gas-phase ion-pair formation e⁻ + iPrCp → C5H4⁻ (SMILES [C]1C=CC=C1) + iPr⁺ + e⁻, parent molecule: isopropylcyclopentadienyl radical by PBE0-D3(BJ)//ωB97X-D3(BJ) (remark: not checked against measurements) -> 0 K thermochemical threshold energy 9.91 eV